Computed values

PBEsol predicts that Mg3ZnPt6Si2 in R3m has a ΔE<sub>f</sub> of -0.7 eV atom⁻¹.
PBEsol predicts that Br<sub>6</sub>Tl<sub>2</sub>Zr in C2/m, No. 12 has a ΔE<sub>f</sub> of -1.3 eV atom⁻¹.